Calculated properties

At the DFT (LDA) level, Rb2InGaSe4 (I-42m) shows a min. optical phonon freq. at Γ (imag. as negative) of 63.65 cm^-1.
According to GFN1-xTB (tight binding), Ga6PAs5 (P3m1) has a min. optical phonon freq. at Γ (imag. as negative) of 33.22 cm^-1.